With r2SCAN, we obtain for NiSrH6 (11-20) (R-3m) (film thickness 11.6 Å) an E_surf of 0.65 J m-2.
With HSE06, we obtain for InCuY4 (010) (P21/m) (film thickness 10.4 Å) (remark: doubtful: it includes the strain energy of another functional's geometry) an E_surf of 1.18 J m-2.
With r²SCAN+SOC, we obtain for InIrHf (10-10) (P-62m) (film thickness 22.1 Å) an E_surf of 1.95 J m-2.
With PBEsol, we obtain for the (010) surface of Pt6Ni5P (Immm) (10.4 Å film) an E_surf of 2.50 J m-2.
With r²SCAN+D4, we obtain for HgCaSrP2 (110) (Cmc21) (film thickness 12.3 Å) an E_surf of 1.06 J m-2.
With r2SCAN, we obtain for the (101) surface of Mg2Pd3Zn (P4/mmm) (11.4 Å film) an E_surf of 1.58 J m-2.
With GAM, we obtain for the (001) surface of Sc5Rh6Ga (Immm) (13.3 Å film) (remark: doubtful: it includes the strain energy of another functional's geometry) an E_surf of 1.83 J m-2.
With optB86b-vdW, we obtain for Cu4YP2 (001) (P42/mnm) (film thickness 9.4 Å) (remark: doubtful: it includes the strain energy of another functional's geometry) an E_surf of 1.50 J m-2.